{"compound": "RuO(CH3)F3(ads) → RuOF3(ads) + CH3(ads) on Ru(0001)", "method": "harmonic transition-state theory on RPBE//rev-vdW-DF2", "remark": "further bonds break past the saddle", "base-10 logarithm of the forward reaction rate constant in s⁻¹ at 200 °C": 8.2, "base-10 logarithm of the forward reaction rate constant in s⁻¹ at 300 °C": 9.2, "base-10 logarithm of the forward reaction rate constant in s⁻¹ at 400 °C": 9.9, "log10 of the reverse rate coefficient in s⁻¹ per surface site at 300 °C, for unit coverages of the reacting species": 3.6}
{"compound": "MoCl4(a) + BH2(a) → MoCl3(a) + BH2Cl(a) on a Mo(321) surface", "method": "harmonic transition-state theory on r²SCAN+rVV10//rev-vdW-DF2", "remark": "the same calculation in rev-vdW-DF2 missed its lab check on barriers; the barrier may be too low, as DFT didn't follow the whole path; a much lower path may exist; only an estimate, as no saddle converged; a reactant or product has no intact minimum", "common logarithm of the rate constant of the forward reaction in s⁻¹ per site, at 200 °C and unit coverages": -10.4, "common logarithm of the rate constant of the forward reaction in s⁻¹ per site, at 300 °C and unit coverages": -6.4, "common logarithm of the rate constant of the forward reaction in s⁻¹ per site, at 400 °C and unit coverages": -3.6}
{"compound": "dissociation of adsorbed RhCl(PF3)2 into adsorbed Rh(PF3)2 and Cl on NH-precovered Rh(111) (5.7 NH per nm²)", "system": "A = 1.57 nm²", "method": "harmonic transition-state theory on optB88-vdW//rev-vdW-DF2", "remark": "the same calculation in rev-vdW-DF2 missed its lab check on clean surfaces' barriers; may be too fast, as any rise to the separated fragments isn't counted", "base-10 logarithm of the forward reaction rate constant in s⁻¹ at 200 °C": 8.5, "base-10 logarithm of the forward reaction rate constant in s⁻¹ at 300 °C": 9.2, "base-10 logarithm of the forward reaction rate constant in s⁻¹ at 400 °C": 9.8, "base-10 logarithm of the reaction probability per incident gas molecule at 300 °C, if not blocked by the layer": 0.0}